First-principles data

When Ba3WO6 (R-3) is calculated with PET-OMat-S (machine-learned potential), the bulk modulus B0 is 81 GPa.
We ran PET-OMat-S (machine-learned potential) on SrCdWMoO₈ (No. 82) and found that its C44 is 13.96 GPa, its ν_VRH is 0.374, its vL (polycrystal) is 4.093 km s⁻¹, its polycrystalline shear wave velocity is 1.836 km s⁻¹ and its elastic-constant Debye temperature TD is 255.1 K.